First-principles data

PET-OMAD-S (machine-learned potential) predicts that NbIrSi in Pnma has an E_form of -0.90 eV atom⁻¹.
RPBE predicts that Y₂Ga₂AlInN₆ in P1 (remark: doubtful: it includes the strain energy of another functional's geometry) has an E_form of -0.70 eV atom⁻¹.
vdW-DF2 predicts that InGa₃P₂Sb₂ in Fmm2 (remark: doubtful: it includes the strain energy of another functional's geometry) has an E_form of -0.09 eV atom⁻¹.
DFT-LDA predicts that a nanosheet of LiTa₂S₄ in P3̄m1 (1L) (remark: doubtful: it includes the strain energy of another functional's geometry) has an E_form of -1.37 eV atom⁻¹.
rSCAN predicts that Sn₂Ge₂Se₃Te in Pm (remark: doubtful: it includes the strain energy of another functional's geometry) has an E_form of -0.24 eV atom⁻¹.
PET-OMAD-S (machine-learned potential) gives InGaAl₂AsSb₃ in Pm an E_form of -0.14 eV atom⁻¹.
PBE+D3(BJ) gives TaWS₄ in Cm an E_form of -1.05 eV atom⁻¹.
GGA-PBE predicts that Ba2MnSnO6 in P-3m1 has an E_form of -2.11 eV atom⁻¹.